First-principles data

LDA run on anatase-type zirconium(IV) oxide, uniaxial [001] strain of +1.5% finished: elastic strain energy = 1.282 meV atom⁻¹, applied uniaxial stress (σ > 0 for tension) = 1.978 GPa
MEAM (force field) run on CoPd (R-3m), +2.25% uniaxial strain along [0001] finished: elastic strain energy = 6.556 meV atom⁻¹, applied uniaxial stress (σ > 0 for tension) = 7.172 GPa
PBE run on PbHgO₃ (R32), (0001) in-plane biaxial strain of +2% finished: elastic strain energy = 7.095 meV atom⁻¹, average in-plane normal stress (+ tensile, − compressive) = 3.863 GPa
PBEsol run on ilmenite-type zinc metatitanate (R-3), (11-20) biaxial strain, ε∥ = +2.4%, ε⊥ = 0 finished: elastic strain energy = 13.05 meV atom⁻¹, average in-plane normal stress (+ tensile, − compressive) = 8.793 GPa
revPBE run on TiZrMn₂O₆ (R3), (0001) in-plane biaxial strain of +0.75% (remark: doubtful: it includes the strain energy of another functional's geometry) finished: elastic strain energy = -9.053 meV atom⁻¹
rigid-ion Morse (force field) run on ilmenite-type magnesium metastannate, (0001) biaxial strain, ε∥ = -1.5%, ε⊥ = 0 finished: elastic strain energy = 6.716 meV atom⁻¹, average in-plane normal stress (+ tensile, − compressive) = -6.513 GPa
MACE-MPA-0 (machine-learned potential) run on Ti₃ZrHf₂N₆ (Cm), (001) in-plane biaxial strain of +2% finished: elastic strain energy = 11.98 meV atom⁻¹, average in-plane normal stress (+ tensile, − compressive) = 8.721 GPa
rigid-ion Morse (force field) run on GeSiO4 (P-421m), -1.2% biaxial strain in the (100) plane finished: elastic strain energy = 4.734 meV atom⁻¹, average in-plane normal stress (+ tensile, − compressive) = -7.199 GPa
PBEsol run on GaAl₂In₃Se₄Te₂, isolated sheet, uniaxial Δa/a0 = +3%, with a the shortest lattice vector finished: elastic strain energy = 4.821 meV atom⁻¹, σ2D (uniaxial, tensile positive) = 1.506 N/m
PET-OMat-S (machine-learned potential) run on Ge₃SiC (R3m), uniaxial [0001] strain of -1% finished: elastic strain energy = 1.081 meV atom⁻¹, applied uniaxial stress (σ > 0 for tension) = -1.857 GPa
Tersoff (force field) run on wurtzite SiGe (P6₃mc), uniaxial [11-20] strain of -1.5% finished: elastic strain energy = 2.171 meV atom⁻¹, applied uniaxial stress (σ > 0 for tension) = -2.164 GPa
MACE-MPA-0 (machine-learned potential) run on SnGeS₂Se₂, isolated sheet, uniaxial Δa/a0 = -2%, with a the shortest lattice vector finished: elastic strain energy = 2.806 meV atom⁻¹, σ2D (uniaxial, tensile positive) = -1.179 N/m
PBEsol run on AuNb₃ (Pm-3n), uniaxial [111] strain of -2% finished: elastic strain energy = 2.989 meV atom⁻¹, applied uniaxial stress (σ > 0 for tension) = -2.785 GPa
GFN1-xTB (tight binding) run on Sn₂Si₂CGe₃ (Amm2), +1.5% strain along [010], no Poisson relaxation finished: elastic strain energy = 1.625 meV atom⁻¹, applied uniaxial stress (σ > 0 for tension) = 1.788 GPa
PET-OMAD-S (machine-learned potential) run on Ge₃Si₃N₈ (P-6), (0001) in-plane biaxial strain of -2% finished: elastic strain energy = 12.71 meV atom⁻¹, average in-plane normal stress (+ tensile, − compressive) = -9.034 GPa
PET-OMat-S (machine-learned potential) run on PdPt₅Ge₂Si (Amm2), uniaxial [010] strain of -1.5% finished: elastic strain energy = 1.015 meV atom⁻¹, applied uniaxial stress (σ > 0 for tension) = -1.523 GPa
SevenNet-l3i5 (machine-learned potential) run on NiMnP (P-62m), (0001) biaxial strain, ε∥ = +3%, ε⊥ = 0 finished: elastic strain energy = 25.58 meV atom⁻¹, average in-plane normal stress (+ tensile, − compressive) = 10.58 GPa
LAK run on WMo (Cmmm), -1.5% biaxial strain in the (010) plane (remark: doubtful) finished: elastic strain energy = 11.72 meV atom⁻¹
r2SCAN run on molybdic anhydride (MoO₃), isolated sheet, biaxially strained in plane by -1% finished: elastic strain energy = 2.330 meV atom⁻¹, mean in-plane stress (σxx + σyy)/2 (negative in compression) = -1.823 N/m
PBE+D3(BJ) run on TaMoSe4 (P-3m1), +1.5% biaxial strain in the (0001) plane finished: elastic strain energy = 5.699 meV atom⁻¹, average in-plane normal stress (+ tensile, − compressive) = 3.035 GPa
PET-OMAD-S (machine-learned potential) run on Ni₆SbTe₂ (I4mm), applied [001]–[100] shear of +2.25% finished: elastic strain energy = 1.176 meV atom⁻¹, shear component of the stress tensor = 1.132 GPa
PBE run on tetrairon mononitride (Fe₄N) (Pm-3m), uniaxial [001] strain of +0.5% (remark: doubtful) finished: elastic strain energy = 0.173 meV atom⁻¹, applied uniaxial stress (σ > 0 for tension) = 0.410 GPa
PBE run on Nb₃TaTi₂N₆ (Cm), (100) in-plane biaxial strain of +1.2% finished: elastic strain energy = 6.255 meV atom⁻¹, average in-plane normal stress (+ tensile, − compressive) = 7.803 GPa
r2SCAN run on AlGaIn₂O₆ (R3), (10-10) in-plane biaxial strain of +4.5% finished: elastic strain energy = 41.02 meV atom⁻¹, average in-plane normal stress (+ tensile, − compressive) = 12.60 GPa
MACE-MPA-0 (machine-learned potential) run on TaHfC₂ (R-3m), (0001) in-plane biaxial strain of -0.5% finished: elastic strain energy = 1.247 meV atom⁻¹, average in-plane normal stress (+ tensile, − compressive) = -3.416 GPa
PET-OMAD-S (machine-learned potential) run on AlGa₇As₈ (Cm), (100) in-plane biaxial strain of -2% finished: elastic strain energy = 8.612 meV atom⁻¹, average in-plane normal stress (+ tensile, − compressive) = -3.128 GPa
SevenNet-0 (machine-learned potential) run on BaSrHf2O6 (P4/mmm), +1% biaxial strain in the (100) plane finished: elastic strain energy = 3.159 meV atom⁻¹, average in-plane normal stress (+ tensile, − compressive) = 3.421 GPa
PBE run on altaite (lead monotelluride), uniaxial [111] strain of -1.5% finished: elastic strain energy = 0.929 meV atom⁻¹, applied uniaxial stress (σ > 0 for tension) = -0.556 GPa
MEAM (force field) run on Ni₃Co₃Fe₂ (P4mm), uniaxial [110] strain of -2.25% finished: elastic strain energy = 5.057 meV atom⁻¹, applied uniaxial stress (σ > 0 for tension) = -6.615 GPa
PBE run on Ru₄GeSi₃ (R3), uniaxial [0001] strain of +0.75% finished: elastic strain energy = 0.702 meV atom⁻¹, applied uniaxial stress (σ > 0 for tension) = 2.268 GPa
PET-OMat-S (machine-learned potential) run on SnPbCs₂Br₆ (P4/mmm), (110) in-plane biaxial strain of -2.4% finished: elastic strain energy = 5.040 meV atom⁻¹, average in-plane normal stress (+ tensile, − compressive) = -0.825 GPa
PET-OMat-S (machine-learned potential) run on GaAlSc₂Mg₂O₈ (Pm), uniaxial [100] strain of +0.8% finished: elastic strain energy = 0.409 meV atom⁻¹, applied uniaxial stress (σ > 0 for tension) = 1.432 GPa